## Pd6NiNb in Fmmm
r²SCAN results
ΔHf: -0.23 eV per atom

## MgPd2Ag6 in C2/m
r²SCAN results
ΔHf: -0.16 eV per atom

## Mn2PbRb3Br9 in P-3m1
r2SCAN+U+rVV10 results
ΔHf: -1.50 eV per atom

## Sr3Np2PuN6 in C2/m
r²SCAN results
ΔHf: -1.36 eV per atom